Calculated properties

According to PET-OMAD-S (machine-learned potential), Rb2K2Mg4Bi3Sb (space group I4mm) has a G_H of 12.04 GPa, a Young's modulus (Voigt–Reuss–Hill average) of 30.05 GPa, a highest zone-center phonon frequency of the computed cell of 242.6 cm-1, a formation energy referenced to the P4mm phases of RbKMg₂Bi₂ and RbKMg₂Sb₂ of 1.480 meV per atom, a ν_H of 0.248 and a longitudinal acoustic velocity (polycrystalline average) of 2.820 km/s. At the r²SCAN level, Tl substituting for Hg in Hg3AsS4Br (space group P63mc) (1 in 12) shows a substitutional energy of 0.37 eV. According to N12-SX, a (112̄0)-oriented surface of trigonal Cd3 Mg1 S1 Te3 (space group P3m1) (thickness t = 11.1 Å) has a computed smallest valence-to-conduction band gap at the same k-point of 2.402 eV. At the BEEF-vdW level, tetragonal YFeIn₅ intermetallic (space group P4/mmm) shows an average DOS within approximately ±0.4 eV of the Fermi level of 0.480 states/eV per atom and a max. atomic spin moment m_s of 2.046 μ_B. At the TM level, a 2D sheet of hafnium triselenide shows an electron affinity χ of 4.65 eV. According to r²SCAN, monoclinic Ge1 Se2 Te3 Y6 (space group C2/m) has an a-axis lattice constant of 7.280 Å, a unit-cell parameter b of 12.60 Å, a lattice parameter c of 7.464 Å, a density of 5.881 g/cm³, an average nearest-neighbour interatomic distance of 2.906 Å and a mean nearest-neighbour (NN) distance of germanium for a coordination number of 6 of 2.818 Å. According to SevenNet-l3i5 (machine-learned potential), neutral Al_{Rh} (14-fold site) in rhombohedral YRh₄Ga₂Al intermetallic (space group R3̄m) (32-site supercell, all Δμ = 0 relative to the elemental phases) has an energy of formation of -0.02 eV. According to GGA-PBEsol, a (010)-oriented surface of orthorhombic ordered In₀.₅Ga₀.₅As (space group Pmc2₁) (thickness t = 14.4 Å) has a specific surface energy of 0.53 J m-2. According to mBEEF, a (112̄0)-oriented surface of trigonal Cd1 Ge1 O6 Te1 (space group P312) (thickness t = 5.1 Å) (remark: doubtful: it includes the strain energy of another functional's geometry) has a specific surface energy of 1.20 J m-2. According to WC, trigonal Mg₇In₂ intermetallic (space group P3̄1m) has an average DOS within approximately ±0.4 eV of the Fermi level of 0.396 states/eV per atom. At the PBEsol+DMFT level, tetragonal Cu₄CrSe₄ (copper chromium selenide) (space group I4̄2m) shows a max. long-lived d moment (PM state) of 2.863 μ_B and a highest instantaneous on-site magnetic moment of the d electrons of 3.333 μ_B. According to SCAN+rVV10, a 2D sheet of monoclinic As1 S2 Sb2 (space group C2/m) (2 monolayers) has a VBM depth below vacuum of 4.61 eV.